DFT results

| Formula | Symmetry | System | Theory | Remark | Result |
|---|---|---|---|---|---|
| Hf3Nb2C3N2 | I4/mmm, No. 139 | - | SevenNet-0 (machine-learned potential) | - | lowest optical phonon at the zone centre (negative if imaginary) 70.54 cm⁻¹ |
| CrNiGe | P6_3/mmc, No. 194 | - | r2SCAN | not the ground state | net moment 1.1 μB per atom |
| Mg2InBi5 | I4/mmm, No. 139 | - | r2SCAN | doubtful: it relaxed to a cell whose proportions differ from the given one's by over 8% | bulk modulus 48 GPa |
| LiVPO5 | Pnma, No. 62 | - | LDA | doubtful: it includes the strain energy of another functional's geometry | energy of formation -2.6 eV per atom |
| SrNi2Ga2 | I4/mmm, No. 139 | - | PBEsol | - | lowest optical phonon at the zone centre (negative if imaginary) 74.30 cm⁻¹ |
| VNiAs | Pnma, No. 62 | uniaxial [100] strain of +3% | r2SCAN | - | volume 13 Å³ per atom |
| HfTi3S8 | C2/m | - | PBEsol | - | volume 19 Å³ per atom |
| Co3Ni5 | Pmm2 | - | EAM (force field) | - | bulk modulus 170 GPa |